DFT results

According to ωB97M-V//ωB97X-D3(BJ), the Hf(NH₂)F₃···NH₃ precursor complex on the gas-phase protolysis pathway to Hf(NH₂)₂F₂ + HF (singlet state) (remark: not checked against measurements) has a ΔH(298 K) relative to separated reactants of -90.9 kJ mol⁻¹.